Within r2SCAN+D4, the rutile-type SiO2 (001) surface (d_slab = 6.7 Å) is found to have an electron affinity of 4.30 eV. When SiO2 (amorphous) is measured, the electron affinity is 0.9 eV (298 K).
the YZnPO (11-20) surface (R-3m) (d_slab = 5.8 Å) was studied in GGA-PBEsol, where its ionization potential equals 4.32 eV.
A two-dimensional crystal of beta-GaSe (P63/mmc) (2 layers thick) was studied in GLLB-SC, where its hole effective mass (harmonic mean over directions) equals 2.903 m_e.
Within r2SCAN meta-GGA, the InAlP2 (100) surface (Pmn21) (d_slab = 6.0 Å) is found to have an average nearest-neighbor distance ⟨dNN⟩ of 2.378 Å, a film thickness measured between the outermost atomic centers of 4.535 Å and a separation of the closest pair of atoms of 2.303 Å.
A neutral H interstitial (H_i) in NbO (Pm-3m) (24-atom supercell, O-rich conditions) was studied in r2SCAN meta-GGA, where its formation energy equals -0.28 eV.
Within GGA-PBEsol, neutral antisite Cd on the Sn sublattice (Cd_Sn) in CdZnSnO4 (Imma) (28-site supercell) is found to have an avg. 1NN radial relaxation around the defect (+ outward, − inward) of 0.154 Å and a maximum displacement of a host atom from its unrelaxed position of 0.189 Å.
MgZn4O5 (Cm) was studied in PBE+D3, where its hole effective mass (harmonic mean over directions) equals 0.568 m_e.
A two-dimensional crystal of WMoO6 (Amm2) (1 monolayer) was studied in SCAN (remark: doubtful), where its electron affinity equals 8.04 eV.